Simulation summary

| Compound | Symmetry | Case | Functional | Remark | Mean electron mass [m_e] | observed |
|---|---|---|---|---|---|---|
| Ga₂InP₂Sb | Cm, No. 8 | - | r2SCAN+D4+SOC | - | 0.08 | - |
| MgCdSe2 | I-42d | - | SCAN+rVV10 | - | 0.17 | - |
| Mg2Zn4Se5Te | Cm | - | PBEsol | - | 0.12 | - |
| GeSe | R-3m | sheet, 1 layer | HSE06 | - | 0.30 | - |
| Pb₃Se₂S | Cmcm, No. 63 | - | HSE06 | doubtful: the gap is so narrow that the bands may be inverted | 0.06 | - |
| ferrous tantalate (FeTa₂O₆) | C2/m, No. 12 | - | r²SCAN | - | 1.82 | - |
| Rb₂TeSe₂ | Cmc2₁, No. 36 | - | PBEsol | - | 0.56 | - |
| Sn4PtS3Se7 | Cm | sheet, 2 layers | rev-vdW-DF2 | doubtful | 0.65 | - |
| 3R-moly disulfide | - | - | GLLB-SC | - | 0.66 | MoS2 (P63/mmc): electron mass 0.85 m_e (approximate, electron-doped surface layer, density of order 1e13 cm-2, ARPES) |
| Sn₃HfZn₄O₁₂ | P-1, No. 2 | - | r²SCAN | - | 0.25 | - |
| ordered Mg₀.₂₅Cd₀.₅Zn₀.₂₅O | C2/m, No. 12 | - | r²SCAN | - | 0.21 | - |
| MgRb₂I₄ | I4/mmm, No. 139 | - | PBEsol | - | 0.69 | - |